Simulation summary

| Compound | Case | Method | Remark | Isotropic ¹²¹Sb hyperfine coupling constant [MHz] | Axial component (A∥ − A_iso)/2 of the antimony-121 hyperfine tensor [MHz] |
|---|---|---|---|---|---|
| elemental silicon | Au at a substitutional site complexed with Sb at a substitutional site, charge +1, spin 1/2, about Cs symmetry, nucleus: Sb with 3 Si at 2.53 to 2.54 Å and 1 Au at 2.61 Å, part of the defect, 4.08 Å from the atom with the most spin | hybrid DFT (HSE06) | the ground state is unsure; the isotropic part lacks core polarization | -41.9 | 8.33 |